B3LYP-D4/C-PCM gives the second intermediate in the aqueous cleavage of the Sn-O bond of Sn(CH3)2(OH)-OSn(OH)2CH3 (a cluster model of a tin-oxo resist) by HF2⁻ (3 further explicit waters, etchant at 1 mol/L, a path on which the metal first binds the new group; at this point: with the bond whole and a new group other than water on the metal) a d(Sn–O) for the bond to the leaving group of 2.021 Å.

B3LYP-D4/C-PCM predicts that the first transition state in the aqueous cleavage of the Sn-O bond of Sn(CH3)2(OH)-OSn(OH)2CH3 (a cluster model of a tin-oxo resist) by HF with H3O⁺ (3 further explicit waters, etchant at 1 mol/L, its parts already together, a path on which the metal first binds the new group; at this point: Sn-F forms and H transfer) has a d(Sn–O) for the bond to the leaving group of 2.177 Å, a magnitude of the imaginary vibrational frequency of 42 1/cm, a forming Sn–F bond distance of 2.909 Å and a forming bond–leaving group bond angle of 68 degrees.